LAK on r²SCAN geometries predicts that an O atom (neighbours Ga at 1.77 Å (which has 3 O), Zn at 1.98 Å (4 O), In at 2.10 Å (5 O); 3.03 Å from the defect) at an O vacancy (charge 0; the missing O was bonded to 1 In and 2 Ga; nearest metals Ga at 1.6 Å, In at 1.9 Å, Ga at 2.4 Å, Zn at 2.8 Å and In at 3.6 Å) in amorphous In-Ga-Zn-O (In:Ga:Zn = 1:2:1) (remark: such values missed their lab check; a learned potential made the glass) has a quadrupole coupling C_Q of ¹⁷O of 5.49 MHz and a field-gradient asymmetry η of 0.53.
r²SCAN ΔSCF on r²SCAN+rVV10 geometries predicts that a C atom (in a molecule with no bond to the surface; bonded to 3 H and C) of intact adsorbed (1,5-cyclooctadiene)(ethylcyclopentadienyl)iridium on α-cristobalite SiO2(101) surface with 4.9 single silanol groups per nm² (θ = 0.61 nm⁻²) (remark: not checked against measurements) has a core-level C 1s binding-energy shift (relative to C bonded to 3 H and C in gaseous Ir(EtCp)(cod)) of 0.10 eV, an initial-state part of the C 1s shift (relative to C bonded to 3 H and C in gaseous Ir(EtCp)(cod)) of 0.52 eV and a final-state (screening) part of the C 1s shift (relative to C bonded to 3 H and C in gaseous Ir(EtCp)(cod)) of -0.42 eV.
PBE0-D3(BJ)/SMD//B3LYP-D4 gives the oxidation of the Si–H bond in SiH2(OH)-H by peracetic acid in aqueous solution (3 more waters included explicitly, 1 mol dm⁻³ etchant, oxidation proceeds stepwise) (remark: this method missed its lab check) a Gibbs energy of the reactant complex relative to the separated reactants (25 °C) of 14.5 kJ/mol, a Gibbs energy of the first transition state relative to the separated reactants (Si-O forms and 2 H transfers, 25 °C) of 59.9 kJ/mol, a Gibbs energy of the first intermediate relative to the separated reactants (adduct, 25 °C) of 60.3 kJ/mol, a Gibbs energy of the second intermediate relative to the separated reactants (adduct, 25 °C) of 33.0 kJ/mol, a Gibbs energy of the third transition state relative to the separated reactants (H-O forms, Si-H breaks, O-O breaks and 3 H transfers, 25 °C) of 80.2 kJ/mol and a Gibbs energy of the product complex relative to the separated reactants (25 °C) of -426.7 kJ/mol.
RPBE//rev-vdW-DF2 predicts that the reaction iPr-amd* → CH3CH(CH3)NC(CH3)NC(CH3)CH3* + H* on Al-terminated Ni2Al3(10-11) (iPr-amd: N,N'-diisopropylacetamidinate) has an activation barrier from the adsorbed reactant of 1.61 eV.
r²SCAN+rVV10 gives a free-standing (101) slab of tetragonal (P42/nmc) Hf0.5Zr0.5O2 with 6 cation layers (indexed on a 3.6 × 3.6 × 5.2 Å cell, Hf and Zr in alternate planes, bare, doped with 1 Y for Hf and 1 interstitial H per 45 Å² cell, dopants in the outermost cation layer) (remark: not checked against measurements) a mean effective coordination number of Y of 6.4, a mean bond length of Y of 2.303 Å, a mean Bader charge of Y of 2.27 e, a shortest distance from Y to H of 3.21 Å and a mean change in the bond vectors far from the dopants of 0.01 Å.
r²SCAN predicts that a free-standing (111) nanofilm (thickness 3.12 nm) of gold dialuminide (Fm-3m) (27 atomic layers thick, Al surface and Au subsurface layers 0.87 Å apart on each side before relaxation, [10-1] transport at 300 K, resolved by projection onto atom-centered spheres) has a share of the ballistic conductance (layer 13 from the top, Al) of 1.8 % and a share of the ballistic conductance (layer 14 from the top, Au) of 6.4 %.
PBEsol gives polar orthorhombic (Pca21) HfO2 with Ce on 12.5% of the cation sites ((111) film at +2% biaxial strain, one quasi-random Hf28Ce4O64 cell, uniform polarization reversal through the tetragonal structure) (remark: not checked against measurements) a switching barrier of 40.0 meV per formula unit, an energy of the reversed state relative to the start, with the dopants left in place of -2.4 meV per formula unit and a spontaneous polarization (half the charge switched along c) of 43.7 μC/cm².
optB88-vdW//rev-vdW-DF2 gives Hf(CpH)Cp adsorbed on Hf/N-terminated HfN(100) (remark: the same calculation in rev-vdW-DF2 missed its lab check) a formation energy (against Hf(s), CH4(g) and H2(g)) of 8.97 eV.
LAK on r²SCAN geometries predicts that bulk GaP (F-43m) in which 3.12% of the gallium sites are occupied by silicon (impurity density 7.7×10²⁰ cm⁻³) (periodic neutral impurities, r2SCAN lattice of the undoped host, spin-orbit coupling neglected) (remark: not checked against measurements) has a number of free electrons per dopant of 1.
ωB97X-D3(BJ) predicts that the gas-phase reaction RuOClF3 + HCl → RuOCl2F2 + HF has a Ru-F distance (reacting bond in the first reactant) of 1.84 Å, a Ru-F Mayer bond order (reacting bond in the first reactant) of 0.82, a Hirshfeld charge on the Ru in the first reactant of 0.91 e, a H-Cl distance (reacting bond in the second reactant) of 1.28 Å and a H-Cl Mayer bond order (reacting bond in the second reactant) of 0.99.
binary-encounter-Bethe (BEB) theory on G0W0 levels//ωB97X-D3(BJ) gives gaseous SiH2FI (name: fluoroiodosilane) (remark: this method missed its lab check) a peak total electron-impact ionization cross section of 9.76 Å².
RPBE//rev-vdW-DF2 gives the reaction SiH(CH3)3* → SiH(CH3)2* + CH3* on Mo(110) precovered with 2.3 acac per nm² (1.75 nm² cell, acac: acetylacetonate) (remark: the layer has a lower arrangement that the search missed; only an estimate, as no saddle converged; the clean surface's cell may differ in width; further bonds break past the saddle) an energy of the transition state less that on the clean surface, both relative to the gas of 1.01 eV.